First-principles data

- a-Al2O3 on a-In3GaZn2O8, O atom (bonded to 1 H at 1.01 Å, 1 Zn at 2.05 Å and 2 In at 2.19 to 2.34 Å; bonded to the added H; 4.0 Å into the amorphous In3GaZn2O8 from the interface) at an O vacancy with added 2 H (charge +4; 5.7 Å into the amorphous In3GaZn2O8 from the interface) in a stack: HSE06 ΔSCF (remark: atoms' shifts narrowly missed their lab check; one small model of the interface; includes a wider rearrangement of the stack; the passivant doesn't stay bonded at the defect; the defect has rebonded away from its first site) EB − ⟨EB⟩ for O 1s (average taken inside the amorphous In3GaZn2O8 without the defect) 2.36 eV
- AlMe2(OiPr) adsorbed on AlN(0001), with NH2 on three in four of the top Al atoms and NH3 on the rest, coverage 1.00 per nm², intact: ωB97M-V//r2SCAN+rVV10 (remark: not checked against measurements; the slab has an unscreened polarization field; counts from the monomer, though the vapour can be largely dimers) adsorption energy E_ads (negative = exothermic) -1.53 eV